Simulation summary

Crystal	Symmetry	Functional	E_f [eV atom⁻¹]
BaF7Pa	No. 11	DFT (r2SCAN)	-4.16
CdK2O4Si	No. 4	DFT (r2SCAN)	-2.22